When N on B's site next to interstitial H in h-BN (space group P63/mmc) (at the measured lattice, charge +1, C3v symmetry, atom: the defect's H, with 1 N as neighbours) is calculated with r²SCAN, the H...N separation to the closest acceptor toward which the N-H bond is directed is 1.86 Å, the N···N separation in the N–H···N contact with the nearest acceptor that the bond faces is 2.91 Å and the θ(N-H...N) to the closest acceptor in front of the N-H bond is 180 deg. We ran r²SCAN on the vacancy-H pair (V<sub>Al</sub>–H<sub>i</sub>) in wurtzite AlN (charge -2, Cs symmetry, atom: the defect's H, with 1 N as neighbours) and found that its H...N separation to the closest acceptor toward which the N-H bond is directed is 2.53 Å, its N···N separation in the N–H···N contact with the nearest acceptor that the bond faces is 3.3 Å and its θ(N-H...N) to the closest acceptor in front of the N-H bond is 130 deg. We ran r²SCAN on interstitial H next to interstitial O in β-Si3N4 (space group P63/m) (charge +1, C1 symmetry, atom: the defect's H, with 1 O as neighbours) and found that its d(H···N) in O–H···N (nearest facing acceptor) is 2.04 Å, its O···N distance to the nearest acceptor that the O–H bond points toward is 2.71 Å and its ∠O–H···N (nearest acceptor faced by O–H) is 124 deg. When interstitial H next to interstitial N in wurtzite GaN (space group P63mc) (charge 0, C1 symmetry, atom: the defect's H, with 1 N as neighbours) is calculated with r²SCAN, the H...N separation to the closest acceptor toward which the N-H bond is directed is 2.11 Å, the N···N separation in the N–H···N contact with the nearest acceptor that the bond faces is 3.01 Å and the θ(N-H...N) to the closest acceptor in front of the N-H bond is 146 deg.